First-principles data

Within DFT-HSE06, Pt_Ga in GaAs (charge +1, spin 1, about Cs symmetry, nucleus: As with 4 Ga at 2.45 to 2.46 Å, 6.2 Å from the atom with the most spin, mean of 2 alike, the lower in isotropic coupling's size of 2 such) (remark: the ground state is unsure; sensitive to the k-mesh; the isotropic part lacks core polarization; in a test radical the isotropic part was over 25% off the all-electron value) is found to have a ⁷⁵As isotropic hyperfine coupling constant a_iso of 11.9 MHz and a ⁷⁵As anisotropic hyperfine constant b (A∥ = a + 2b) of 7.39 MHz.